First-principles data

crystal & symmetry & case & functional & remark & result \\
\hline
CaAl2HfO6 & R32 & at a pressure of 2.5 GPa & r2SCAN & - & average volume per atom 10 Å3/atom \\
Pb2ZrTiO6 & I4mm & (001) in-plane biaxial strain of -0.75% & PBEsol & - & a 5.626 Å; lattice parameter c 8.395 Å; ρ_calc 8.117 g cm⁻³; average nearest-neighbor distance 2.042 Å; minimum first-shell coordination distance d_min of Zr 1.944 Å; longest Zr bond length in the first coordination shell 2.390 Å \\
Hf2S3Se & P3m1 & - & PBE+D3(BJ) & - & ρ_calc 6.510 g cm⁻³; average nearest-neighbor distance 2.563 Å; a 3.637 Å; ⟨dNN⟩ (Hf site, 6-fold coordination) 2.575 Å \\
ZrWO5 & I4mm & at 3 GPa & PBEsol & - & theoretical minimum direct band gap 1.432 eV \\
AuAlSeTe & R3m & - & SevenNet-0 (machine-learned potential) & - & E_f -0.4 eV per atom \\
Mg3Zn2S5 & Immm & - & PBEsol & doubtful & electron band mass 0.34 m0 \\
PdPTe & Cm & - & LDA & - & a 6.905 Å; unit cell dimension b 3.630 Å; lattice parameter c 4.605 Å; ρ_calc 7.640 g cm⁻³; average nearest-neighbor distance 2.461 Å; conventional-cell β 93.65 degrees \\
CuS & P42/mmc & ε = +3% along [110], all other strain components zero & r2SCAN+D4 & - & near-Fermi-level density of states (DOS, window half-width ≈ 0.2 eV) 0.391 states/eV per atom; avg. Fermi velocity vF 6.235 10⁵ m/s; ΔE vs. the undeformed cell 4.029 meV atom⁻¹; applied uniaxial stress (σ > 0 for tension) 2.425 GPa \\
NbAs & P63mc & - & PBE & doubtful & near-Fermi-level density of states (DOS, window half-width ≈ 0.2 eV) 0.640 states/eV per atom \\
La3LuO6 & R-3 & - & HSE06 & - & theoretical band gap 5.4 eV \\
Sr4RuIrO8 & C2/m & -3% biaxial strain in the (010) plane & SevenNet-0 (machine-learned potential) & - & average volume per atom 14 Å3/atom \\
CoMgF4 & Cmmm & - & LAK & - & theoretical band gap 1.9 eV \\